| Formula | System | Method | Remark | Ground-state q_Bader(Ir) [e] | Final-state Bader charge of Ir, including the core-hole charge [e] |
|---|---|---|---|---|---|
| pristine iridium (111) substrate | surface Ir atom (bonded to 9 Ir, and to Si of the adsorbate; 0.1 Å above the adsorbate-free surface's top heavy atom) beside reacted SiH2(NHtBu)2 (split into C8H20N2Si (on Ir) and 2 × H (on Ir)), adsorbate coverage of 0.63 per nm² | r²SCAN on r²SCAN+rVV10 geometries | other products may be lower | -0.52 | -0.62 |